Simulation summary

defect chalcopyrite cadmium gallium telluride (No. 82) (-2% biaxial strain parallel to (100)) was studied in PW91, where its mh* (harmonic average over directions) equals 0.195 m₀.